First-principles data

formula, functional, "r(Al-H), leaving ligand, reactant geometry [Å]", total Wiberg-Mayer bond index to the leaving ligand, relaxed force constant of the dissociating bond [N/m], q_Bader(leaving ligand) in the reactant [e], electronic bond dissociation energy without fragment relaxation [kJ mol⁻¹]
the gas-phase reaction AlHMe2 → AlMe2 + H, PBE0-D3(BJ), 1.593, 0.90, 203, -0.75, 350
gas-phase reaction AlHEt2 → AlEt2 + H, PBE0-D3(BJ), 1.596, 0.91, 200, -0.75, 348